First-principles data

[r2SCAN with HSE06 band edges] CaFe2O4-type La2BaO4, F(O), 4c site (0.07, 0.25, 0.58), most favorable growth conditions for this defect (remark: further charges may be stable): formation energy (charge +1, Fermi level at VBM) = -3.46 eV
[HSE06] CsCoCl3·2H2O (space group #54), (001) surface, top layer 2 H, then 2 Cl, from the bulk band edges: ionization potential (IP) = 6.76 eV
[r2SCAN+U] V3ZnO8 (space group #45), (110) surface, top layer O, then O and 2 O: m_loc of the uppermost V sites = 0.03 Bohr magnetons
[HSE06] ZnS1−xOx (x = 0.077) (space group #216), random substitutional alloy: theoretical band-gap energy (incl. SOC) = 2.90 eV, theoretical band gap bowing parameter = 5.38 eV
[r2SCAN] CoU (space group #199), (100) surface, top layer Co, then U: vertical relaxation of surface cobalt (negative towards the centre of the slab) = -0.25 Å
[r2SCAN] GdCoC (space group P42/mmc), (001) surface, ending in half a plane of Gd over CoC: mean surface excess energy per unit area = 1.99 J/m², mean tensile surface stress τ (in-plane average) = 1.0 N/m
[r2SCAN+rVV10 with HSE06 band edges] CdZn2Te3 (space group Cc), interstitial Te: unpaired-spin count for q = +1 = 1, unpaired-spin count for q = 0 = 0.00, unpaired-spin count for q = -2 = 0.00
[HSE06] NaRbS (space group #129), (100) surface, top layer NaRbS, then NaRbS, from the bulk band edges: ionization potential (IP) = 4.35 eV
[r2SCAN] beta-Ga2O3 (space group C2/m), C on O's site next to F on O's site (remark: C_O–F_O(+5) may not be converged; the host may rearrange around C_O–F_O(+3)): (5+/3+) CTL above the VBM = 0.91 eV
[HSE06] La4As2O3S6 (space group Iba2), (110) surface, ending in S over As, S and La, from the bulk band edges: CBM depth below vacuum = 4.05 eV
[r2SCAN] MoLa3N5 (space group #140), (101) surface, top layer a half layer of N, then La, from the bulk band edges: CBM depth below vacuum = 2.86 eV
[r2SCAN] hexagonal close-packed rhenium, Cu in dilute solid solution (remark: it replaces Re): dissolution energy from the elemental solute = 0.69 eV, solution energy at the solubility limit = 0.69 eV, ΔV on adding the solute = -2.5 Å³ per solute atom, strongest solute–vacancy binding energy among neighboring sites = 0.07 eV
[r2SCAN] wurtzite zinc oxide, (Ag(Zn)–N(O)) defect complex: pairing energy (positive means attraction) for (Ag(Zn)-N(O))^0 from Ag(Zn)^0 + N(O)^0 = 0.80 eV, pairing energy (positive means attraction) for (Ag(Zn)-N(O))^- from Ag(Zn)^- + N(O)^0 = 0.63 eV
[r2SCAN with HSE06 band edges] Hf3SiO8 (space group #121), V(Hf), 4d position, fractional coordinates 0, 0.5, 0.25 (remark: further charges may be stable): (3-/4-) CTL above the VBM = 1.70 eV, (3-/4-) CTL below the CBM = 4.61 eV
[DD-RSH-CAM] hexagonal cadmium selenide, Cd(i) (remark: further charges may be stable): PL FWHM (300 K, hole capture, initial charge +1) = 0.39 eV
[r2SCAN+rVV10 on a learned potential's paths] ordered Hg0.5Cd0.5Te (space group #115), Cd vacancy (V(Cd)) diffusion, ion charge: 2, path: the easiest: migration energy barrier = 0.99 eV
[r2SCAN] ZrOsGe (space group P-62m), (11-21) surface, ending in OsGe over Zr: work function φ = 4.55 eV
[r2SCAN] Ba2Cu2CoO2S2 (space group I4/mmm), (101) surface, ending in half a plane of Ba over Cu, from the bulk band edges: CBM depth below vacuum = 2.62 eV
[r2SCAN with HSE06 band edges] InAl3N4 (space group Cm), interstitial Al, in equilibrium with the phases into which the crystal would decompose (remark: further charges may be stable): formation energy (charge +3, Fermi level at VBM) = 0.39 eV
[r2SCAN] SrCaGa2N2 (space group P4mm), (001) surface, ending in Ca over N: work function φ = 2.20 eV
[PBE0] alpha-Al2O3 (space group R-3c), C on Al's site next to Mg on Al's site (remark: C_Al–Mg_Al(-4) has rearranged away from the named sites; the host may rearrange around C_Al–Mg_Al(-4); C_Al–Mg_Al(-4) may not be converged; C_Al–Mg_Al(-5) has rearranged away from the named sites; the host may rearrange around C_Al–Mg_Al(-5); some electrons of C_Al–Mg_Al(-5) may be the host's own; C_Al–Mg_Al(-5) may not be converged): (4-/5-) CTL above the VBM = 8.16 eV
[HSE06] hexagonal strontium aluminate (space group #173), Cl(O), 6c position, (x, y, z) = (0.21, 0.42, 0.82): (+/-) CTL above the VBM = 4.81 eV, (+/-) CTL below the CBM = 1.02 eV
[r2SCAN with HSE06 band edges] zinc-blende gallium arsenide (space group #216), Ag(Ga) (remark: further charges may be stable): (0/-) CTL above the VBM = 0.25 eV, (0/-) CTL below the CBM = 1.10 eV, (-/2-) CTL above the VBM = 0.63 eV, (-/2-) CTL below the CBM = 0.72 eV; vs measured: GaAs (F-43m): defect level above the valence band = 0.238 eV (for Ag, acceptor, substitutional on Ga site, luminescence), defect level above the valence band = 0.238 eV (for Ag, acceptor, second of two levels)
[r2SCAN with HSE06 band edges] LiCsCN2 (space group #13), V(Li), growth conditions giving the lowest defect formation energy (remark: further charges may be stable): formation energy (charge +1, Fermi level at VBM) = 3.03 eV, formation energy (charge 0, Fermi level at VBM) = 2.30 eV, formation energy (charge -1, Fermi level at VBM) = 3.17 eV